Calculated properties

At the HSE06 level, Al$_{\mathrm{Ga}}$–Al$_{\mathrm{Ga}}$ in GaN (gallium nitride) shows a binding energy (positive if they attract) (Fermi level at the valence band's top) of -0.01 eV, a binding energy (positive if they attract) (Fermi level at mid-gap) of -0.01 eV, a binding energy (positive if they attract) (Fermi level at the conduction band's bottom) of -0.01 eV and a binding energy (positive if they attract) (between neutral defects) of -0.01 eV. According to r²SCAN+U, the Zn$_2$Fe(PO$_4$)$_2$·4H$_2$O (10-1) surface in P2$_1$/c (terminated by H over a half-occupied layer of H and H, from the bulk band edges) has an ionization energy of 5.62 eV. According to r²SCAN with HSE06 band edges, Sn on Bi's site in Bi2GeO5 in Cmc21 has an emission width at 300 K (hole capture at charge -1) of 0.62 eV. According to r2SCAN, the (100) surface plane of Zn$_3$(BO$_3$)$_2$ (zinc orthoborate) in P-1 (terminated by a half-occupied layer of Zn$_2$O$_4$ over Zn) has an outer atoms move out from slab middle (Zn) of -0.20 Å. At the r2SCAN level, the CuBe$_2$GaSe$_4$ (110) surface in I-42m (terminated by CuGaSe$_2$ over Be$_2$Se$_2$, from the bulk band edges) shows an ionization energy of 5.26 eV. According to r²SCAN with HSE06 band edges, interstitial O in Ba3Ti2O7 in Fmm2 (in the growth that favours it most) has a formation energy with Fermi level in mid gap of 2.04 eV. According to r2SCAN, the (010) surface of BaSr(O2)2 in C2/m (ending in BaSr(O2)2 over BaSr(O2)2) has a filled surface states above valence top of 0.29 eV and a tensile surface stress averaged over directions of 1.4 N/m. According to DD-RSH-CAM, S vacancy in Cd4BeS5 in I-4 (site 2c at 0 0.5 0.25) has a transition level above valence band (+2/0) of 1.76 eV and a transition level below conduction band (+2/0) of 1.38 eV. At the r²SCAN with HSE06 band edges level, a C$_{\mathrm{O}}$ center in TeO$_2$ (tellurium dioxide) in Fdd2 shows a transition level above valence band (+4/+3) of 1.61 eV, a transition level below conduction band (+4/+3) of 2.79 eV, a transition level above valence band (0/-2) of 2.70 eV and a transition level below conduction band (0/-2) of 1.70 eV. At the r²SCAN+rVV10 with HSE06 band edges level, a H$_{\mathrm{i}}$ center in Mg$_2$TeSe in Cm (in the growth limit that most favours this defect) shows a formation energy with Fermi level at valence band top (charge +1) of 0.68 eV and a formation energy with Fermi level at valence band top (charge -1) of 3.21 eV. At the r²SCAN+rVV10 level, the AuPS$_4$ (101) surface in P-1 (terminated by S over 2 S) shows a surface energy of 0.12 J/m2. At the PBE0 level, In on Hf's site next to Sr on Hf's site in monoclinic HfO2 in P21/c (remark: the host may rearrange around In_Hf–Sr_Hf(+2); the host may rearrange around Sr_Hf(+2)) shows a binding energy (positive if they attract) (In_Hf(0) + Sr_Hf(+2) → In_Hf–Sr_Hf(+2)) of 0.29 eV. According to r²SCAN with HSE06 band edges, Zr on Y's site in M-YTaO4 in C2/c has a zero phonon line (hole capture at charge 0) of 4.72 eV, a relaxation energy (hole capture at charge 0) of 0.80 eV, a mean phonon energy (hole capture at charge 0) of 72 meV, a lower bound on the Huang Rhys factor (hole capture at charge 0) of 11.2, a classical barrier to nonradiative capture (hole capture at charge 0) of 4.77 eV and an emission peak if radiative (hole capture at charge 0) of 3.92 eV. At the r²SCAN+rVV10 level, InTaSe$_4$ in C2/m shows an exfoliation energy of 19.2 meV/Å², an exfoliation energy of 79 meV/atom and a layer ionisation energy of 5.69 eV. At the r2SCAN level, sulfur interstitial migration in SiC (silicon carbide) in P6$_3$mc (4H, q=+2, unpaired electrons: 2) (remark: The search reached its limit of time before it had tried every likely hop, so a lower path is likelier than usual; In r2SCAN, with 0 unpaired electrons, a form that isn't compact lies up to 1.0 eV below the one that the barrier counts from; In r2SCAN, in the spin of this record, a form with the displaced host atom further from the guest, or the host further rearranged, lies up to 0.4 eV below the lowest compact form; If the spin changes on the way, to 0 unpaired electrons, the barrier in r2SCAN could be as low as 2.37 eV; If the spin changes on the way, to 0 unpaired electrons, the barrier in HSE06 could be as low as 2.30 eV) shows a migration barrier (within the (0 0 1) plane) of 2.81 eV. At the HSE06 level, tin interstitial migration in InP (indium phosphide) (q=+2) shows a migration barrier (in all three dimensions) of 0.96 eV. At the r2SCAN level, the Sr$_2$MgN$_2$ (010) surface in Ibam (terminated by Sr over N, from the bulk band edges) shows an electron affinity of 0.76 eV. At the r2SCAN level, the YBiO$_4$ (001) surface in P2/c (terminated by a half-occupied layer of O over a half-occupied layer of O, O and YBi, from the bulk band edges) shows an ionization energy of 7.91 eV. At the r2SCAN level, the (110) surface of HfZr3N4 in Pm-3m (ending in half a plane of Zr2N2 over HfZrN2) shows a tensile surface stress averaged over directions of 2.6 N/m. According to r²SCAN with HSE06 band edges, a Sr$_{\mathrm{Ca}}$ center in SrCa$_2$O$_3$ in P-3m1 (in the growth limit that most favours this defect) has a formation energy with Fermi level at valence band top (charge 0) of 0.14 eV. According to r2SCAN, the NiMnSe$_2$ (10-12) surface in P-3m1 (terminated by Se over NiMn) has an outer atoms move out from slab middle (Se) of -0.04 Å. At the r2SCAN level, a random solid solution of Pd$_{0.25}$Ir$_{0.75}$F$_4$ in Fdd2 shows a formation energy of -1.54 eV/atom. At the r²SCAN+rVV10 with HSE06 band edges level, a vanadium-for-cadmium substitution in Cd$_4$SeS$_3$ in R3m (3a site (0, 0, 0), most favorable growth conditions for the defect) shows a formation energy with Fermi level in mid gap of 0.72 eV. According to HSE06, the (111) surface of LaY3O6 in Ia-3 (ending in 3 O over 6 O, from the bulk band edges) has an electron affinity of 0.94 eV. According to r2SCAN, the CeAuGe (10-10) surface in P6$_3$mc (terminated by a half-occupied layer of Ce over AuGe) has a surface energy of 1.36 J/m2. At the r2SCAN level, the Sr$_4$PtO$_6$ (10-11) surface in R-3c (terminated by Sr over O, from the bulk band edges) shows an electron affinity of 1.25 eV. According to r²SCAN+U, trirutile CrTa$_2$O$_6$ in P4$_2$/mnm has a calculated whole band gap of the insulating spin of 3.80 eV. At the HSE06 level, the Cu$_2$CdSiTe$_2$Se$_2$ (010) surface in Fmm2 (terminated by a half-occupied layer of Cu over Te, from the bulk band edges) shows an ionization energy of 5.54 eV. At the r²SCAN+rVV10 level, the Sn$_2$H$_3$CPO$_3$Cl$_2$ (010) surface in P-1 (terminated by H over H, HC and SnPOCl) shows a calculated gap at face of 3.74 eV. At the r2SCAN level, the Ir–Y antisite pair in cubic Laves phase YIr$_2$ (charge: 0) shows an energy to exchange two nearby atoms of 4.57 eV. At the r2SCAN level, the LaPd$_2$In (0001) surface in P6$_3$/mmc (terminated by a half-occupied layer of Pd over In and, on the other side, terminated by a half-occupied layer of Pd over La) shows a mean surface energy of 1.13 J/m² and a mean tensile surface stress averaged over directions of 0.8 N/m. According to r2SCAN, the alpha-silver antimony sulfide (101) surface in C2/c (terminated by a half-occupied layer of Ag over S, from the bulk band edges) has an ionization energy of 5.14 eV.